Formula & Space group & Case & Functional & Remark & Result \\
\hline
WSnS3Se & P3m1, No. 156 & - & rev-vdW-DF2 & - & average DOS within approximately ±0.2 eV of the Fermi level 0.271 states/eV per atom \\
BiLiSe3 & R-3c, No. 167 & - & RPBE+D3 & - & average DOS within approximately ±0.2 eV of the Fermi level 0.556 states/eV per atom \\
Ba2BiNbO6 & P4/mmm & - & revPBE & - & average DOS within approximately ±0.2 eV of the Fermi level 0.132 states/eV per atom \\
TaCuS2 & P63mc & -1.5% biaxial strain in the (0001) plane & DFT (LDA) & - & average DOS within approximately ±0.2 eV of the Fermi level 0.043 states/eV per atom \\
NiCoGeSi & Pm, No. 6 & +2% uniaxial deformation along [001] & DFT-PBEsol & - & average DOS within approximately ±0.2 eV of the Fermi level 0.371 states/eV per atom; elastic strain energy 2.203 meV per atom; uniaxial tensile stress (negative in compression) 3.209 GPa \\
LaIr3Ge2 & P6/mmm & - & DFT-r2SCAN & - & average DOS within approximately ±0.2 eV of the Fermi level 0.305 states/eV per atom \\
MoHfO4 & Cmmm, No. 65 & - & LAK & - & average DOS within approximately ±0.2 eV of the Fermi level 0.211 states/eV per atom; DOS spin polarization near E_F 100 %; highest spin magnetic moment among all atomic sites 1.808 μB \\
SiSn & Cm, No. 8 & - & DFT-PBEsol & doubtful & average DOS within approximately ±0.2 eV of the Fermi level 0.056 states/eV per atom \\
SnSi2Ge3 & P3m1 & - & DFT-PBEsol & - & average DOS within approximately ±0.2 eV of the Fermi level 0.052 states/eV per atom \\
Zr2Te3Se & - & sheet & DFT (LDA) & - & average DOS within approximately ±0.2 eV of the Fermi level 0.230 states/eV per atom \\
MgLi2 & Cmcm, No. 63 & in the Li2In lattice & DFT-PBE & - & average DOS within approximately ±0.2 eV of the Fermi level 0.465 states/eV per atom \\
SnGe & P63/mmc & - & DFT-PBEsol & doubtful & average DOS within approximately ±0.2 eV of the Fermi level 0.475 states/eV per atom \\
Fe2InAgTe4 & I-42m, No. 121 & -1.5% isotropic strain within the (001) plane & DFT-PBEsol & - & average DOS within approximately ±0.2 eV of the Fermi level 0.899 states/eV per atom; highest spin magnetic moment among all atomic sites 2.783 μB; elastic strain energy 1.832 meV per atom; mean biaxial stress (tension positive) -0.623 GPa \\
VZrSi2 & Pmmm, No. 47 & - & DFT-PBE & - & average DOS within approximately ±0.2 eV of the Fermi level 0.760 states/eV per atom; average Fermi velocity 3.615 10⁵ m/s \\
AuPtCs2O6 & Fm-3m, No. 225 & - & DFT-PBE & - & average DOS within approximately ±0.2 eV of the Fermi level 1.242 states/eV per atom \\
PbGe & F-43m, No. 216 & - & LDA (VWN) & - & average DOS within approximately ±0.2 eV of the Fermi level 0.174 states/eV per atom; average Fermi velocity 8.431 10⁵ m/s \\
NiSi & Pmmn, No. 59 & +2.4% isotropic strain within the (001) plane & PW91 & - & average DOS within approximately ±0.2 eV of the Fermi level 0.299 states/eV per atom; average Fermi velocity 5.608 10⁵ m/s; elastic strain energy 12.97 meV per atom; mean biaxial stress (tension positive) 6.950 GPa \\
Au2AgSn & P-6m2 & - & DFT-PBEsol & - & average DOS within approximately ±0.2 eV of the Fermi level 0.509 states/eV per atom; average Fermi velocity 7.573 10⁵ m/s; C11 88.25 GPa; C12 102.3 GPa; C13 89.06 GPa; C33 146.9 GPa \\
Zn2HfSr & P4/mmm, No. 123 & +1% uniaxial deformation along [001] & DFT-PBEsol & - & average DOS within approximately ±0.2 eV of the Fermi level 0.601 states/eV per atom; elastic strain energy 0.091 meV per atom; uniaxial tensile stress (negative in compression) 0.322 GPa \\
TiCoGa5 & P4/mmm & +2% uniaxial strain along [001], other dimensions held & rev-vdW-DF2 & - & average DOS within approximately ±0.2 eV of the Fermi level 0.417 states/eV per atom; elastic strain energy 2.912 meV per atom; uniaxial tensile stress (negative in compression) 3.438 GPa \\
TiSnC2 & R-3m, No. 166 & -1.2% isotropic strain within the (0001) plane & DFT-PBE & - & average DOS within approximately ±0.2 eV of the Fermi level 0.239 states/eV per atom; average Fermi velocity 5.289 10⁵ m/s; elastic strain energy 4.820 meV per atom; mean biaxial stress (tension positive) -5.293 GPa \\
Zr2HfCN2 & P3m1, No. 156 & - & rSCAN & - & average DOS within approximately ±0.2 eV of the Fermi level 0.268 states/eV per atom \\
ReHfBa2O6 & P4/mmm, No. 123 & - & rSCAN & - & average DOS within approximately ±0.2 eV of the Fermi level 0.262 states/eV per atom \\
Pt2TlZn & P4/mmm & on the lattice of Pt2CdZn & DFT-PBEsol & - & average DOS within approximately ±0.2 eV of the Fermi level 0.379 states/eV per atom; average Fermi velocity 6.072 10⁵ m/s \\